Calculated properties

Crystal	Space group	System	Theory	Computed smallest valence-to-conduction band gap at the same k-point [eV]	expt.
BiOF	R-3m	-	GW (G0W0@PBE)	4.249	BiOF (P4/nmm): band gap = 3.6 eV (direct)
anatase titania	I4$_1$/amd	-3% (110) biaxial strain	HSE06 hybrid DFT	3.773	unstrained TiO2 (anatase, I41/amd): smallest direct gap = 3.5 eV
PbZnSnSe4	I-4	-1% uniaxial strain along [001]	DFT-LDA	1.125	-
Al$_3$InSb$_4$	Pmm2	-	HSE06@PBE	1.392	-